formula, space group, theory, energy of formation [eV per atom]
hexagonal Zr3Ti3CoSe2, P-62m, WC, -0.81
monoclinic Fe2PtNi4, Cm, DFT (r2SCAN), -0.11